tetragonal Ba2SnBi2(100) (P4/mbm), film thickness 12.6 Å | r2SCAN+SOC (remark: doubtful) | electronic density of states near the Fermi level (within about 0.2 eV) 0.340 states/eV per atom
trigonal Na2SrO2 (P-3m1), neutral Sr monovacancy (V(Sr)), 45 atoms/cell | optPBE-vdW | total spin moment ms of the cell 2 μB | largest local spin magnetic moment μ_spin 0.180 μB
tetragonal Hg2ZnTe3 (I-4m2) | TM (remark: doubtful: it includes the strain energy of another functional's geometry) | formation energy per atom -0.15 eV per atom
Mo2Ru4CuAl (R-3m) | DFT (PBEsol) | elastic modulus C33 446.4 GPa | elastic modulus C44 87.90 GPa | Poisson's ratio (Voigt–Reuss–Hill average) 0.345 | polycrystalline P-wave velocity 6.211 km s⁻¹ | aggregate shear-wave velocity VS 3.019 km s⁻¹ | elastic Debye temperature θD 422.4 K
monoclinic PdPt5Cu4 (P2/m) | DFT (PBEsol) | formation energy per atom -0.06 eV per atom
hexagonal La6RuNi4Al3Sn (P-6m2), neutral Ru antisite on the Al site (Ru(Al)), 30 atoms/cell | vdW-DF-cx (remark: doubtful: the average over energy may be far from the value at the Fermi level itself, and can even change the other way) | electronic density of states near the Fermi level (within about 0.4 eV) 0.865 states/eV per atom
Ti3Ni2Au3 (P-62m), Sc substituting for Ti, 1 in 9 | DFT (PBEsol) (remark: doubtful: the average over energy may be far from the value at the Fermi level itself, and can even change the other way) | electronic density of states near the Fermi level (within about 0.4 eV) 0.833 states/eV per atom
HgZnS2 (Pmc21) | HSE06 hybrid DFT | electron effective mass 0.14 m0